DFT results

formula & symmetry & theory & remark & LiH$_{3}$O$_{2}$–LiH$_{3}$S$_{2}$ mixing energy (C2/m endmembers as reference) [meV atom⁻¹] \\
\hline
H6 Li2 O1 S3 & #8 & PBEsol+D3 & doubtful: it includes the strain energy of another functional's geometry & 62.32 \\
H6 Li2 O3 S1 & #38 & rev-vdW-DF2 & doubtful: the cell and its end members may not have kept one structure & 20.52 \\